Within RPBE//rev-vdW-DF2, the reaction cyclo[CH2CH2CH2CH2CH2]* → cyclo[CH2CH2CH2CH2CH]* + H* on Ir(100) is found to have an E<sub>a</sub>,app (from the gas-phase reactant) of 0.83 eV.

F diffusion along the Σ9 (114)[1-10] symmetric tilt grain boundary in fcc Rh was studied in PBEsol (remark: the same calculation in r2SCAN missed its lab check), where its relative energy of substitutional F, referenced to the most stable F state there equals 0.00 eV, its ΔE(F_Rh–V_Rh) vs. the lowest-energy F configuration there equals 0.45 eV and its ΔE(F_i) relative to the most stable F state there equals 0.47 eV.